First-principles data

compound & system & functional & remark & result \\
\hline
Ru(0001) with no preadsorbed species & band of the C-C stretch of CH bonded to two C and Ru (mixed with the bend of CH bonded to two C and Ru; the 3rd highest in wavenumber of 3 such; one mode per cell) at the reacting site before the step C5H5* → C5H4* + H* (earlier: Cp is adsorbed alone), lateral cell size 1.0 nm² & rev-vdW-DF2 & such values missed their lab check in r2SCAN+rVV10 & harmonic vibrational wavenumber ν̃ 919 cm-1 \\
amorphous indium-zinc oxide (2:1 In:Zn) & In atom (with a share of the trapped electrons; neighbours O at 2.07, 2.11 and 2.15 Å; nearest metal In at 2.94 Å; 3.76 Å from the defect) at an O vacancy holding one H (charge -1; as H on metal; the missing O was bonded to 3 In and 1 Zn; nearest metals In at 1.8 Å, In at 2.3 Å, Zn at 2.7 Å, In at 3.7 Å and In at 3.8 Å) & r²SCAN & such values missed their lab check, which had only other elements; a learned potential made the glass; it may ionize in a larger cell; metals trap two of the electrons, and in HSE06 such forms are almost never as stable as charge +1 & nuclear quadrupole interaction constant C_Q(¹¹⁵In) -199 MHz; asymmetry parameter of the nuclear quadrupole interaction 0.78 \\
wurtzite Zn$_{0.67}$Mg$_{0.33}$O(0001) film sandwiched between Ni-terminated NiAl(001) electrodes under short-circuit conditions & abrupt-interface single-domain slab with 8 cation planes, minority cations forming ordered zigzag chains, film lattice imposed in plane on CsCl-type NiAl & r2SCAN+rVV10 & the same calculation in HSE06 missed its lab check; a band edge is near the Fermi level in r2SCAN+rVV10, so carriers may spill into the film & electron SBH at the interface on the tail side of the polarization vector -0.01 eV; electron barrier Φ$_{e}$ at the interface with positive bound polarization charge 0.44 eV; E$_{F}$ − E$_{V}$ at the interface that the polarisation points away from 2.15 eV; E$_{F}$ − E$_{V}$ at the interface that the polarisation points towards 1.70 eV \\
oxygen-vacancy–nitrogen complex near the interface of an amorphous ZrO$_{2}$ film on amorphous Al$_{2}$O$_{3}$ & distance from interface 1 into the amorphous Al$_{2}$O$_{3}$: 0.1 Å & r²SCAN & one site in one model; a metastable level in HSE06; the same calculation in HSE06 missed its lab check & +1/0 trap level above the valence band edge of amorphous ZrO$_{2}$ 1.93 eV \\
bare Si(001) slab with the (2×1) reconstruction & band of the Si-O stretch of OH bonded to Si (mixed with the motion of the slab's own bonds; bend of OH bonded to Si; one mode per cell) at the reacting site after the step H2O(g) → OH* + H* (at the two atoms of one dimer (bare Si and bare Ge)), lateral cell size 2.4 nm² & rev-vdW-DF2 & not checked against measurements; the product may have lower forms & infrared band strength per cell for out-of-plane polarisation 4.5 km/mol \\
α-cristobalite SiO$_{2}$(101) slab bearing 4.9 single silanols (≡Si-OH) per square nanometer of surface & band of the bend of CH bonded to two C and Hf (the 6th highest in wavenumber of 6 such; 6 modes per cell) at the reacting site after the step O-H* + HfCp2Me2 → O-Hf(C5H5)2Me* + CH4, lateral cell size 1.6 nm² & GGA-PBEsol & not checked against measurements; the product may have lower forms & infrared band strength per cell for out-of-plane polarisation 59 km/mol \\
perovskite (SrTiO$_{3}$)_8 containing 2 Sr-site Na and 2 Ti-site Ta & one quasi-random cell, stress-free, space group Cm, pseudocubic axes a ≤ b ≤ c, single domain at 0 K and fixed strain & GGA-PBEsol & the same calculation in r2SCAN+rVV10 missed its lab check; a very soft mode makes the permittivity uncertain along one axis; the cell is polar, so this may be a frozen ferroelectric's response; omits the quantum motion that keeps real SrTiO3 non-polar & smallest principal value of the zero-frequency dielectric tensor 65.7; second-largest principal static dielectric constant 91.8; highest principal value of the static permittivity tensor 161 \\
amorphous indium-gallium oxide (1:5 In:Ga) & mean spectrum of 8 random O atoms, defect-free quenched configuration #2, spectral broadening 1 eV, measured ZnO peak used as the energy calibration standard & r2SCAN with half a core hole & not checked against measurements; a learned potential made the glass & O K-edge σ$_{abs}$ at peak 1 of 2 1.10 Mb; cross section at the 2nd of 2 maxima in the O K-edge NEXAFS 0.92 Mb \\